Simulation summary

Calculations on SrMgPdGe2 (space group I-4m2) with HSE yield a ΔHf of -0.7 eV/atom.

Calculations on Al2SrTe2Se2 (space group Pnc2) with r2SCAN+D4 (remark: doubtful: it includes the strain energy of another functional's geometry) yield a ΔHf of -1.2 eV/atom.